First-principles data

Compound & Case & Method & Remark & Result \\
\hline
SiHN(C(CH3)(NCH3))(CH3) adsorbed on Si-terminated NiSi2(111) & - & RPBE//rev-vdW-DF2 & the same calculation in rev-vdW-DF2 missed its lab check & formation energy ΔE$_f$ with respect to gaseous CH$_4$, NH$_3$, SiH$_4$ and H$_2$ 5.18 eV \\
CHCHCHCHCCC adsorbed on Mo(110) & - & RPBE//rev-vdW-DF2 & the same calculation in rev-vdW-DF2 missed its lab check & E$_{form}$ using CH$_4$ gas and H$_2$ gas as references 8.06 eV \\
NbF on Si-terminated NbSi$_2$(10$\bar{1}$2) & - & rev-vdW-DF2 & this method missed its lab check & reaction energy of formation from solid niobium, gaseous HF and gaseous H$_2$ -1.82 eV \\
O adatom on Ru(0001) precovered with 5.9 I atoms per nm² & periodic surface cell of 1.02 square nanometres & rev-vdW-DF2 & this method missed its lab check on clean surfaces & E$_{form}$ using H$_2$O gas and H$_2$ gas as references 0.00 eV; adsorption energy difference from the bare surface (positive if weaker) 0.64 eV \\
amorphous InGaZnO$_4$ (quenching rate = 270 K/ps) with one O atom replaced by F & O site, original bond lengths 1.80 Å (Ga), 2.16 Å (In), 2.17 Å (In), Fermi energy at the CBM, relative to ½F$_2$ and ½O$_2$ & HSE06 (relaxed in HSE06) & a learned potential made the glass; not checked against measurements; one site in one model & defect formation energy, q = +1 -0.35 eV; defect formation energy, q = -1 0.05 eV \\
N on O's site in amorphous In-Ga-Zn oxide (In:Ga:Zn = 4:1:1) & at an O site originally bonded to Zn at 2.02 Å, In at 2.16 Å, In at 2.16 Å, In at 2.39 Å, Fermi level at the conduction band minimum, against ½N2 and ½O2 & HISS & a learned potential made the glass; not checked against measurements, and a related check on crystals missed; one site in one model & defect formation energy, q = +1 6.08 eV; defect formation energy, q = -1 3.89 eV \\
adsorbed cyclic C(CH$_2$CH$_3$)CH$_2$CH$_2$CH$_2$CH$_2$ on the NiAl(110) surface exposing both Al and Ni & - & RPBE//rev-vdW-DF2 & the same calculation in rev-vdW-DF2 missed its lab check & E$_{form}$ using CH$_4$ gas and H$_2$ gas as references 7.42 eV \\
Ni(111) with adsorbed SiCl$_2$CH$_3$ & - & r2SCAN+rVV10//rev-vdW-DF2 & the same calculation in rev-vdW-DF2 missed its lab check & formation energy ΔE$_f$ with respect to gaseous CH$_4$, SiH$_4$, HCl and H$_2$ -3.22 eV \\
Al(CH$_2$CHCH$_2$)Cl on Al/Co-terminated CoAl(110) & - & optB88-vdW//rev-vdW-DF2 & the same calculation in rev-vdW-DF2 missed its lab check & ΔE$_{form}$ (ref. Al(s), CH$_4$(g), HCl(g), H$_2$(g)) -0.43 eV \\
O_i point defect near the interface of a-SiO$_2$ on a-InGaZnO$_4$ & 6.2 Å into the amorphous InGaZnO4 from interface 2, bonded to 1 In + 1 O + 1 Zn at charge +2, bonded to 2 Ga + 1 In + 1 Zn at charge -2, Fermi level at the VBM of amorphous InGaZnO4, against O2 molecules & HSE06 & one site in one model; the defect moves or rebonds away from this site; not checked against measurements & formation energy (q = 0) 1.29 eV \\
adsorbed CH$_3$N on the Si-terminated (011) surface of MnP-type RhSi (axis convention b < a < c) & - & rev-vdW-DF2 & this method missed its lab check & E$_{form}$ (ref. CH$_4$(g), NH$_3$(g), H$_2$(g)) 1.37 eV \\
SiClI* on tetragonal MoSi$_2$(110) (Mo/Si termination) & - & rev-vdW-DF2 & this method missed its lab check; some starts fell apart, so it may be short-lived & formation energy ΔE$_f$ with respect to gaseous HCl, SiH$_4$, HI and H$_2$ -2.97 eV \\
CH$_3$CH$_2$C on Al-terminated Al$_3$Ta(110) & - & rev-vdW-DF2 & this method missed its lab check & E$_{form}$ using CH$_4$ gas and H$_2$ gas as references 2.56 eV \\
interstitial oxygen near the interface of SiO$_2$ on Si$_3$N$_4$ & 0.5 Å into the amorphous Si3N4 from interface 1, bonded to 2 Si at charge +1, bonded to 2 Si at charge -2, Fermi level at the VBM of amorphous Si3N4, against O2 molecules & HSE06 & one site in one model; not checked against measurements & formation energy (q = +1) -1.20 eV; formation energy (q = 0) -0.91 eV \\
N_O in amorphous In-Ga-Zn-O (In:Ga:Zn = 10:1:1) & replacing O that was bonded to In at 2.15, 2.15, 2.21 and 2.21 Å, Fermi energy at the conduction band edge, with respect to ½N$_2$ and ½O$_2$ & r²SCAN & a learned potential made the glass; not checked against measurements, and a related check on crystals missed; a single hole may be bound too weakly; one site in one model & defect formation energy, q = 0 4.86 eV \\
cyclo[CH$_2$CH$_2$CH$_2$CH$_2$CH$_2$CH](ads) on Ir(111) & - & r2SCAN+rVV10//rev-vdW-DF2 & the same calculation in rev-vdW-DF2 missed its lab check & E$_{form}$ using CH$_4$ gas and H$_2$ gas as references 3.82 eV \\
V_O near the a-Al$_2$O$_3$/a-SiO$_2$ interface & 3.7 Å into the a-Al$_2$O$_3$ layer from interface 1, bonded to 3 Al, E$_F$ at E$_V$(a-Al$_2$O$_3$), reference: O$_2$ molecules & r²SCAN & one site in one model; not checked against measurements & formation energy (q = +1) 4.72 eV; formation energy (q = 0) 6.49 eV \\
W(110) with adsorbed WBr & - & r2SCAN+rVV10//rev-vdW-DF2 & the same calculation in rev-vdW-DF2 missed its lab check; some starts fell apart, so it may be short-lived & reaction energy of formation from solid tungsten, gaseous HBr and gaseous H$_2$ -0.87 eV \\
Ti(CH3NCH2) adsorbed on Si-terminated C49-TiSi2(021) (axes a < c < b) & - & optB88-vdW//rev-vdW-DF2 & the same calculation in rev-vdW-DF2 missed its lab check & ΔE$_{form}$ (ref. Ti(s), CH$_4$(g), NH$_3$(g), H$_2$(g)) 0.51 eV \\
BH2 adsorbed on Rh(111) precovered with 4.0 Cl per nm² & 1.01 nm² cell & r2SCAN+rVV10//rev-vdW-DF2 & the same calculation in rev-vdW-DF2 missed its lab check on clean surfaces; the slab's lower magnetic state isn't used & E$_{form}$ using BH$_3$ gas and H$_2$ gas as references -2.28 eV; adsorption energy difference from the bare surface (positive if weaker) 0.25 eV \\
holes self-trapped as a peroxide in the +2 charge state in amorphous indium gallium oxide (In:Ga atomic ratio 2:1) & VBM-site average, E$_F$ = E$_{CBM}$, vs. defect-free film & HSE06 & a learned potential made the glass; not checked against measurements, and a related check on crystals missed & defect formation energy, q = +2 2.57 eV \\
interstitial O in amorphous In-Ga oxide (In:Ga = 1:2) & at a site where it rests at charge 0 as a peroxide ion, with O bonded to Ga at 1.90 Å, Ga at 1.97 Å, and O bonded to In at 2.15 Å, In at 2.26 Å, Fermi level at the conduction band minimum, against ½O2 & HISS & a learned potential made the glass; not checked against measurements, and a related check on crystals missed; one site in one model & defect formation energy, q = 0 0.99 eV; defect formation energy, q = -2 -2.20 eV \\
atomic Co adsorbed on Si-terminated CoSi2(111) precovered with 8.1 Cl per nm² & 1.12 nm² cell & RPBE//rev-vdW-DF2 & the same calculation in rev-vdW-DF2 missed its lab check on clean surfaces; the surface itself rearranges & formation energy relative to Co(s) 0.30 eV; adsorption energy difference from the bare surface (positive if weaker) 0.68 eV \\
cyclo[C(O)CCHCHCH](ads) on Cu(111) & - & rev-vdW-DF2 & this method missed its lab check & E$_{form}$ (ref. H$_2$O(g), CH$_4$(g), H$_2$(g)) 7.41 eV \\
PH on Al-terminated RuAl(100) & - & r2SCAN+rVV10//rev-vdW-DF2 & the same calculation in rev-vdW-DF2 missed its lab check & E$_{form}$ using PH$_3$ gas and H$_2$ gas as references -0.84 eV \\
Hf(HCl)NCl adsorbed on Hf/N-terminated HfN(100) & - & RPBE//rev-vdW-DF2 & the same calculation in rev-vdW-DF2 missed its lab check; the program warned about an electronic state & ΔE$_{form}$ (ref. Hf(s), HCl(g), NH$_3$(g), H$_2$(g)) -1.89 eV \\